Calculated properties

Calculations on Ba7Ru4O15Cl2 (space group R-3m) with r2SCAN meta-GGA yield a n(Ba 5p) per atom summed over filled states of 5.9, a centre of gravity of the occupied Ba 5p states with respect to the Fermi energy of -12.64 eV, a n(Ru 4d) per atom summed over filled states of 5.7, a centre of gravity of the occupied Ru 4d states with respect to the Fermi energy of -4.54 eV, a n(O 2p) per atom summed over filled states of 5.0 and a centre of gravity of the occupied O 2p states with respect to the Fermi energy of -3.92 eV.